Tsu-Esaki tunnelling with the PBEsol/HSE06 barrier and PBEsol band mass gives TiN on a 2.3 nm/0.5 nm HfO2/SiO2 gate dielectric (3 N in the O plane) a log₁₀(J_gate) of -3.43 A/cm².